{"compound": "bare Co(0001) slab", "system": "surface Co atom (bonded to 9 Co, and to W of the adsorbate; level with the adsorbate-free surface's top heavy atom; one of 2 alike) beside the adsorbed product of the step W(CO)5* → W(CO)4* + CO* (earlier: W(CO)6 dissociates at its bond to CO), 1.19 nm⁻² coverage", "method": "PBEsol ΔSCF on r²SCAN+rVV10 geometries", "remark": "its lab check passed, but had no case like this; its calibration, in a metal, may not carry over; the product may have lower forms; about the mean of a spin-split line", "EB(Co 2p3/2) (EF = 0, calibrated to one experimental line) [eV]": 778.29}